Calculated properties

crystal  functional  remark  result  experiment
zinc-blende ZnS  r2SCAN meta-GGA  -  shear modulus 36 GPa; Young's modulus 93 GPa  shear modulus 32.3 GPa (sphalerite, isotropic polycrystal average), Young's modulus 75 GPa (zincblende)
Ta(111)/1L HfSe2  r2SCAN+rVV10 with HSE06 band edges  this method failed a lab check: a barrier's change between two contacts, against spectra  electron barrier 0.259 eV; hole barrier 0.877 eV  -
F-43m ZnSe(110) on Pna21 CdP2(100)  r2SCAN+rVV10  -  work of separation 0.782 J/m²; shortest distance across 2.38 Å; interface dipole 0.728 eV  -
TmOI(001) [P4/nmm] with a LaOBr(001) [P4/nmm] overlayer  r2SCAN+rVV10 with HSE06 band edges  4f levels left out  valence offset (film less substrate) -1.20 eV; conduction offset (film less substrate) -0.188 eV  -